Ca2Pd2Sn (space group C2/c), (11-1) surface by r2SCAN -> vacuum work function 3.32 eV